First-principles data

Within TM, MoWIr₄Al₂ (#123) (at the lattice parameters of MoWIr₄Ga₂) is found to have a DOS near E<sub>F</sub> (about ±0.2 eV) of 0.314 states/eV per atom.